Simulation summary

With r²SCAN+rVV10, we obtain for C15H10F2O in P-1 a C11 of 21.3 GPa, a C12 of 9.7 GPa, a C13 of 10.8 GPa, a C22 of 15.4 GPa, a C23 of 4.5 GPa and a C33 of 33.0 GPa.
With r²SCAN, we obtain for CrPdPt2 in P4/mmm a C11 of 287 GPa, a C12 of 180 GPa, a C13 of 166 GPa, a C33 of 282 GPa, a C44 of 95.1 GPa and a C66 of 106 GPa.
With r²SCAN, we obtain for Ca2Ru2Ga3 in C2/m a C44 of 86.3 GPa, a C55 of 37.6 GPa, a C66 of 28.7 GPa, a C15 of -6.3 GPa, a C25 of 22.8 GPa and a C35 of 26.6 GPa.
Calculations on Sc3Ir7Si4 in C2/m with r²SCAN yield a C44 of 96.6 GPa, a C55 of 108 GPa, a C66 of 139 GPa, a C15 of -13.7 GPa, a C25 of 10.2 GPa and a C35 of 14.8 GPa.
With r²SCAN, we obtain for Cr2SeS2 in Immm a C44 of 25.7 GPa, a C55 of 70.8 GPa and a C66 of 47.8 GPa.
Calculations on NaLa2IrO6 in P21/c with r²SCAN yield a C46 of -1.3 GPa.
Calculations on BaLaAgTe3 in Cmcm with r²SCAN+rVV10 yield a C44 of 3.5 GPa, a C55 of 21.1 GPa and a C66 of 30.0 GPa.
With r²SCAN, we obtain for Ag6(AsF6)F6 in R-3 a C15 of 0.7 GPa.